Calculated properties

transition-state theory on rev-vdW-DF2//r²SCAN+rVV10 run on amorphous MoO₃ surface bearing 4.1 OH groups per square nanometer, a model of the native oxide on Mo metal, reaction O-H* + MoO2Cl2 → O-MoO2Cl* + HCl at a full inhibitor layer of bis(dimethylamino)dimethylsilane (bound by SiMe2(NMe2)2 + H* → SiC4H12N* + C2H7N; 2.0 per nm²), less one molecule per cell,, cell footprint 1.46 nm², gas pressure set to 10 Pa (remark: not checked against measurements; one patch of a glass that a learned potential made; with estimated vibrations) finished: log10 of the site-normalised net rate (s⁻¹) at 250 °C, parallel reactions not considered = 1.7, log10 of the site-normalised net rate (s⁻¹) at 400 °C, parallel reactions not considered = 1.2, log10 of the site-normalised net rate (s⁻¹) at 550 °C, parallel reactions not considered = 0.9
transition-state theory on r²SCAN+rVV10 run on clean TiN(100), reaction SiMe2(nOct)(NMe2) → SiMe2(nOct)* + NMe2* (SiMe2(nOct)(NMe2) = (dimethylamino)dimethyl(octyl)silane), cell footprint 1.78 nm², gas pressure set to 10 Pa (remark: this method missed its lab check on sticking probabilities; crowded by its periodic images; the product can fall back, so it assumes a further step that takes 1 s; with estimated vibrations) finished: log10 of the site-normalised net rate (s⁻¹) at 150 °C, parallel reactions not considered = -6.7, log10 of the site-normalised net rate (s⁻¹) at 250 °C, parallel reactions not considered = -5.4, log10 of the site-normalised net rate (s⁻¹) at 350 °C, parallel reactions not considered = -6.8, log10 of the site-normalised net rate (s⁻¹) at 450 °C, parallel reactions not considered = -8.1
transition-state theory on rev-vdW-DF2//r²SCAN+rVV10 run on F-terminated amorphous HfO₂ (6.7 F nm⁻²), reaction [C6H6N]H* + Ru(EtCp)2 → [C6H6N]Ru(EtCp)* + EtCpH (Ru(EtCp)2 = bis(ethylcyclopentadienyl)ruthenium) at a full inhibitor layer of aniline (bound by aniline → aniline*; 3.3 per nm²), less one molecule per cell,, cell footprint 1.19 nm², gas pressure set to 10 Pa (remark: not checked against measurements; an unconfirmed saddle; one patch of a glass that a learned potential made; other bonds change too; the slab has a lower form; with estimated vibrations) finished: log10 of the site-normalised net rate (s⁻¹) at 150 °C, parallel reactions not considered = -25.7, log10 of the site-normalised net rate (s⁻¹) at 250 °C, parallel reactions not considered = -21.0, log10 of the site-normalised net rate (s⁻¹) at 350 °C, parallel reactions not considered = -17.8
transition-state theory on r²SCAN+rVV10 run on clean Ru(0001), reaction [C5H7O2]* + HfCp2Me2 → Me* + [C5H7O2]Hf(C5H5)2Me* (HfCp2Me2 = bis(cyclopentadienyl)dimethylhafnium) at a full inhibitor layer of acetylacetone (enol) (bound by Hacac → C5H7O2* + ½ H2; 2.5 per nm²), less one molecule per cell,, cell footprint 1.57 nm², gas pressure set to 10 Pa (remark: not checked against measurements; from a constrained structure, not a true saddle; the product can fall back, so it assumes a further step that takes 1 s; with estimated vibrations) finished: log10 of the site-normalised net rate (s⁻¹) at 150 °C, parallel reactions not considered = 2.6, log10 of the site-normalised net rate (s⁻¹) at 250 °C, parallel reactions not considered = 1.6, log10 of the site-normalised net rate (s⁻¹) at 350 °C, parallel reactions not considered = -0.1
transition-state theory on rev-vdW-DF2//r²SCAN+rVV10 run on clean Cu(111), reaction Hf(NMe2)4 → C8H23HfN4* + H* (by C-H scission; Hf(NMe2)4 = tetrakis(dimethylamido)hafnium) at a full inhibitor layer of isopropanol (bound by iPrOH → C3H7O* + ½ H2; 3.4 per nm²), cell footprint 1.48 nm², gas pressure set to 10 Pa (remark: not checked against measurements; assumes that the H is carried off; with estimated vibrations) finished: log10 of the site-normalised net rate (s⁻¹) at 150 °C, parallel reactions not considered = -15.5, log10 of the site-normalised net rate (s⁻¹) at 250 °C, parallel reactions not considered = -13.6, log10 of the site-normalised net rate (s⁻¹) at 350 °C, parallel reactions not considered = -12.3
transition-state theory on r²SCAN+rVV10 run on amorphous Si3N4 with 4.3 NH2 and 4.3 NH per nm², reaction [C8H17O3P]H* + Hf(NMe2)4 → [C8H17O3P]Hf(NMe2)3* + HNMe2 (Hf(NMe2)4 = tetrakis(dimethylamido)hafnium) at a full inhibitor layer of octylphosphonic acid (bound by OctPO3H2 + NH2* → PC8H18O3* + NH3; 4.3 per nm²), 1.16 nm² cell, gas at 10 Pa (remark: not checked against measurements; from a constrained structure, not a true saddle; its edge-sharing tetrahedra may be unusually reactive; one patch of a glass that a learned potential made; the final products' energy is unknown; the slab has a lower form; with estimated vibrations) finished: log10 of the site-normalised net rate (s⁻¹) at 150 °C, parallel reactions not considered = -46.0, log10 of the site-normalised net rate (s⁻¹) at 250 °C, parallel reactions not considered = -38.5, log10 of the site-normalised net rate (s⁻¹) at 350 °C, parallel reactions not considered = -33.4
transition-state theory on optB88-vdW//r²SCAN+rVV10 run on clean Pt(111), reaction C6H17N2Si* → CH2* + C5H15N2Si* at a full inhibitor layer of bis(dimethylamino)dimethylsilane (bound by SiMe2(NMe2)2 → SiC6H17N2* + ½ H2; 1.2 per nm²), supercell area of 1.67 nm² (remark: r2SCAN+rVV10 missed its lab check on layers' densities and losses; faster ways of decomposing weren't searched; the product can fall back, so it assumes a further step that takes 1 s; the products may lie far above their lowest places; with estimated vibrations) finished: log10 of the site-normalised net rate (s⁻¹) at 150 °C, parallel reactions not considered = -1.6, log10 of the site-normalised net rate (s⁻¹) at 250 °C, parallel reactions not considered = -0.4, log10 of the site-normalised net rate (s⁻¹) at 350 °C, parallel reactions not considered = -0.3, log10 of the site-normalised net rate (s⁻¹) at 450 °C, parallel reactions not considered = -0.3
transition-state theory on optB88-vdW//r²SCAN+rVV10 run on clean W(110), reaction MoF6 → MoF5* + F* at a full inhibitor layer of ethanol (bound by EtOH → C2H5O* + ½ H2; 6.7 per nm²), cell footprint 1.48 nm², gas pressure set to 10 Pa (remark: not checked against measurements; from a constrained structure, not a true saddle; the adsorbed precursor is ionized, so this holds only at about one per cell; the rate leaves out the wait in a deeper state, so may be far too fast; the top may be a constrained point on the way into the layer; with estimated vibrations) finished: log10 of the site-normalised net rate (s⁻¹) at 250 °C, parallel reactions not considered = 3.5, log10 of the site-normalised net rate (s⁻¹) at 400 °C, parallel reactions not considered = 2.6, log10 of the site-normalised net rate (s⁻¹) at 550 °C, parallel reactions not considered = 0.9
transition-state theory on HSE06-D3(BJ)//r²SCAN+rVV10 run on native oxide of Co metal (wurtzite CoO(0001) model, 5.7 bridging OH groups per nm²), reaction O-H* + Ru(cymene)(chd) → O-Ru(chd)(cymene·H)* (Ru(cymene)(chd) = (1,3-cyclohexadiene)(p-cymene)ruthenium), cell footprint 1.40 nm², gas pressure set to 10 Pa (remark: r2SCAN+rVV10 missed its lab check on sticking probabilities; a lower path may exist; the product can fall back, so it assumes a further step that takes 1 s; with estimated vibrations) finished: log10 of the site-normalised net rate (s⁻¹) at 150 °C, parallel reactions not considered = -20.2, log10 of the site-normalised net rate (s⁻¹) at 250 °C, parallel reactions not considered = -19.4, log10 of the site-normalised net rate (s⁻¹) at 350 °C, parallel reactions not considered = -18.9, log10 of the site-normalised net rate (s⁻¹) at 450 °C, parallel reactions not considered = -18.5
transition-state theory on optB88-vdW//r²SCAN+rVV10 run on a-SiO₂ with an OH site density of 4.1 sites/nm², reaction O-[C3H9Si]* + NiCp2 → O-Ni(C5H5)* + [C3H9Si]C5H5 (NiCp2 = bis(cyclopentadienyl)nickel) at a full inhibitor layer of (dimethylamino)trimethylsilane (bound by SiMe3(NMe2) + H* → SiC3H9* + C2H7N; 2.8 per nm²), cell footprint 1.45 nm², gas pressure set to 10 Pa (remark: not checked against measurements; its electronic state is in doubt; one patch of a glass that a learned potential made; the slab has a lower form; with estimated vibrations) finished: log10 of the site-normalised net rate (s⁻¹) at 150 °C, parallel reactions not considered = -30.0, log10 of the site-normalised net rate (s⁻¹) at 250 °C, parallel reactions not considered = -24.3, log10 of the site-normalised net rate (s⁻¹) at 350 °C, parallel reactions not considered = -20.3
transition-state theory on rev-vdW-DF2//r²SCAN+rVV10 run on clean NiAl(110), reaction MoF6 → MoF5* + F*, cell footprint 0.92 nm², gas pressure set to 10 Pa (remark: this method missed its lab check on sticking probabilities; a higher saddle may lie on the way; a lower path may exist; other bonds change too; the adsorbed molecule has a nearly broken bond) finished: log10 of the site-normalised net rate (s⁻¹) at 150 °C, parallel reactions not considered = 4.2, log10 of the site-normalised net rate (s⁻¹) at 250 °C, parallel reactions not considered = 4.0, log10 of the site-normalised net rate (s⁻¹) at 350 °C, parallel reactions not considered = 3.8, log10 of the site-normalised net rate (s⁻¹) at 450 °C, parallel reactions not considered = 3.4
transition-state theory on optB88-vdW//r²SCAN+rVV10 run on clean Mo(110), reaction Si(OH)(OtBu)3 → Si(OtBu)3* + OH* (Si(OH)(OtBu)3 = tris(tert-butoxy)(hydroxy)silane) at a full inhibitor layer of butanethiol (bound by BuSH → C4H9S* + ½ H2; 5.9 per nm²), cell footprint 1.54 nm², gas pressure set to 10 Pa (remark: not checked against measurements; a structure isn't fully relaxed; a surface atom is drawn up, over an unknown barrier; from a constrained structure, not a true saddle; the final products' energy is unknown; with estimated vibrations) finished: log10 of the site-normalised net rate (s⁻¹) at 150 °C, parallel reactions not considered = -102.2, log10 of the site-normalised net rate (s⁻¹) at 250 °C, parallel reactions not considered = -83.4, log10 of the site-normalised net rate (s⁻¹) at 350 °C, parallel reactions not considered = -70.5
transition-state theory on r²SCAN+rVV10 run on clean CoSi₂(111) terminated by a Si-Co-Si trilayer, reaction [C6H5N]H* + MoO2Cl2 → [C6H5N]MoOCl2(OH)* at a full inhibitor layer of aniline (bound by aniline → C6H6N* + H*; 3.6 per nm²), cell footprint 1.10 nm², gas pressure set to 10 Pa (remark: not checked against measurements; an unconfirmed saddle; the product can fall back, so it assumes a further step that takes 1 s; with estimated vibrations) finished: log10 of the site-normalised net rate (s⁻¹) at 250 °C, parallel reactions not considered = -8.2, log10 of the site-normalised net rate (s⁻¹) at 400 °C, parallel reactions not considered = -9.7, log10 of the site-normalised net rate (s⁻¹) at 550 °C, parallel reactions not considered = -10.6
transition-state theory on optB88-vdW//r²SCAN+rVV10 run on a-InGaZnO₄ with an OH site density of 6.9 sites/nm², reaction Ru(dmbd)(CO)3 → Ru(dmbd)(CO)2* + CO (Ru(dmbd)(CO)3 = tricarbonyl(2,3-dimethylbutadiene)ruthenium), cell footprint 1.16 nm², gas pressure set to 10 Pa (remark: r2SCAN+rVV10 missed its lab check on sticking probabilities; one patch of a glass that a learned potential made; the slab has a lower form) finished: log10 of the site-normalised net rate (s⁻¹) at 150 °C, parallel reactions not considered = -7.0, log10 of the site-normalised net rate (s⁻¹) at 250 °C, parallel reactions not considered = -6.0, log10 of the site-normalised net rate (s⁻¹) at 350 °C, parallel reactions not considered = -5.2, log10 of the site-normalised net rate (s⁻¹) at 450 °C, parallel reactions not considered = -4.7
transition-state theory on r²SCAN+rVV10 run on distorted cubic TaN(100), bare, reaction HfCl4 → HfCl3* + Cl* at a full inhibitor layer of ethanol (bound by EtOH → C2H5O* + ½ H2; 7.8 per nm²), cell footprint 1.54 nm², gas pressure set to 10 Pa (remark: not checked against measurements; from a constrained structure, not a true saddle; its electronic state is in doubt; the final products' energy is unknown; the ideal slab's distortion is peculiar to this cell; with estimated vibrations) finished: log10 of the site-normalised net rate (s⁻¹) at 150 °C, parallel reactions not considered = -40.1, log10 of the site-normalised net rate (s⁻¹) at 250 °C, parallel reactions not considered = -32.6, log10 of the site-normalised net rate (s⁻¹) at 350 °C, parallel reactions not considered = -27.5
transition-state theory on HSE06-D3(BJ)//r²SCAN+rVV10 run on amorphous TiO2 with 4.1 OH per nm², carrying the product of Ru(acac)2(CO)2 → Ru(acac)2(CO)* + CO, reaction Ru(acac)2(CO)* + H2 → RuH(acac)(CO)* + Hacac, 1.46 nm² cell, gas at 10 Pa (remark: not checked against measurements; one patch of a glass that a learned potential made) finished: log10 of the site-normalised net rate (s⁻¹) at 150 °C, parallel reactions not considered = -9.0, log10 of the site-normalised net rate (s⁻¹) at 250 °C, parallel reactions not considered = -6.9, log10 of the site-normalised net rate (s⁻¹) at 350 °C, parallel reactions not considered = -5.5, log10 of the site-normalised net rate (s⁻¹) at 450 °C, parallel reactions not considered = -4.5